Calculated properties

compound; case; theory; remark; result
B-N bond hydrolysis of B(NH2)2-NHB(NH2)2 (BN cluster model) in water; 3 further explicit waters, in pure water, associative path; r2SCAN-D4/SMD//B3LYP-D4; this method missed its lab check; relative free energy of the product complex (PC) at 25 °C, with the sum of the isolated reactants set to zero -22.2 kJ/mol
monoclinic Ga2O3; defect pair of magnesium at the gallium position and iron at the gallium position, charge 0, spin 2, on the Ga site with 6 O at a mean 2.00 Å and the Ga site with 6 O at a mean 2.00 Å, about C1 symmetry, nucleus: O with 1 Fe at 1.79 Å, 1 Ga at 1.88 Å and 1 Mg at 2.13 Å, 1.79 Å from the atom with the most spin; r2SCAN on HSE06 geometries; in a test radical the isotropic part was over 25% off the all-electron value; "isotropic ¹⁷O hyperfine constant A_iso -9.59 MHz; A_dip(¹⁷O) (A∥ = A_iso + 2A_dip) 5.15 MHz"